First-principles data

monoclinic Ba5SnS6 (No. 12)
functional: LDA
remark: doubtful: it includes the strain energy of another functional's geometry
enthalpy of formation: -1.9 eV atom⁻¹

monoclinic ordered TaTe1.25Se0.75 (No. 8)
functional: SOGGA
remark: doubtful: it includes the strain energy of another functional's geometry
enthalpy of formation: -0.5 eV atom⁻¹

tetragonal strontium peroxide (SrO2) (No. 136)
functional: r2SCAN
enthalpy of formation: -2.0 eV atom⁻¹
experimental value: SrO2 (tetragonal, I4/mmm): formation enthalpy -633.5 kJ/mol (298 K)

rhombohedral Pb3Sn2S4Se (No. 160)
functional: r2SCAN
enthalpy of formation: -0.6 eV atom⁻¹